Crystal & Case & Theory & Remark & Result \\
\hline
the aqueous conversion of [Cu(C4H5NO4)(H2O)2] (square pyramidal, doublet, ligand bound by 1 amine N and 2 carboxyl O) to [Cu(C4H5NO4)(H2O)4] (octahedral, doublet, ligand bound by 1 amine N and 1 carboxyl O) & balanced by liquid water; ligand, in any protonation state: L-aspartate & r2SCAN-D4/SMD//B3LYP-D4 with no outer waters & not checked against measurements & ΔG°(25 °C) -0.9 kJ/mol \\
the reaction Ni(CH2CHCH2)* → Ni(CH2CHCH)* + H* on Al/Ni-terminated NiAl(110) precovered with 6.4 Al(CH3) per nm² & 0.94 nm² cell & optB88-vdW//rev-vdW-DF2 & the same calculation in rev-vdW-DF2 missed its lab check on clean surfaces' barriers; the layer rearranges into a higher form than its reference, and a lower one may exist; an adsorbed state may be short-lived & reverse barrier referenced to the products adsorbed separately 0.37 eV \\